Calculated properties

According to r2SCAN meta-GGA, KRhTe$_{2}$ (R$\bar{3}$m) has a formation enthalpy of -0.73 eV per atom.
At the HSE06 hybrid DFT level, SrTeF$_{6}$ (C2/m) shows a calculated minimum direct band gap of 5.680 eV.
At the DFT (PBEsol) level, Ni$_{3}$Sb (Pm$\bar{3}$m) shows a density of states N(E) averaged over approximately E$_{F}$ ± 0.4 eV of 0.778 states/eV per atom and a Γ-point frequency of the computational cell's topmost phonon branch of 254.3 cm^-1.
At the DFT (PBEsol) level, ilmenite-type lithium niobate (+2% biaxial (11$\bar{2}$0) strain at constant perpendicular cell length) shows a frequency of the lowest Γ-point optical mode (negative values denote imaginary frequencies) of 128.2 cm^-1.
According to r2SCAN meta-GGA, cadmium selenide (P4$_{2}$/mnm) has a frequency of the lowest Γ-point optical mode (negative values denote imaginary frequencies) of 11.39 cm^-1.
At the HSE06 hybrid DFT level, PdSi$_{2}$ (Pnnm) shows a mean atomic volume of 15.6 Å^3/atom.
According to DFT (PBEsol), Ba$_{2}$ZrPbO$_{6}$ (I4/m) (remark: doubtful: the cell is unstable against strain in DFT) has a single-crystal elastic constant C11 of 226.9 GPa, a single-crystal elastic constant C12 of 85.99 GPa, a single-crystal elastic constant C13 of 91.70 GPa, a single-crystal elastic constant C33 of 262.2 GPa and a single-crystal elastic constant C44 of -19.27 GPa.
According to rev-vdW-DF2, TaTiCN (R3m) has a product of resistivity and electron mean free path in the ab plane of 7.094 10⁻¹⁶ Ω m² and a (ρλ)_c of 13.40 10⁻¹⁶ Ω m².
At the HISS level, Y$_{5}$ScC$_{4}$ (C2/m) shows a density of states N(E) averaged over approximately E$_{F}$ ± 0.4 eV of 0.212 states/eV per atom and an excess enthalpy over a mechanical mixture of P$\bar{3}$m1 Y$_{3}$C$_{2}$ and P$\bar{3}$m1 Sc$_{3}$C$_{2}$ of 33.84 meV atom⁻¹.
At the r2SCAN meta-GGA level, BiAlO$_{3}$ (Cm) shows a formation enthalpy of -2.27 eV per atom.
At the HSE12s level, ordered In$_{0.25}$Ga$_{0.75}$P$_{0.75}$As$_{0.25}$ (R3m) shows a calculated electronic band gap of 1.17 eV.
According to r2SCAN meta-GGA, tetragonal PbTiO3 (P4mm) (+2% biaxial strain in the (100) plane) has a calculated electronic band gap of 2.20 eV.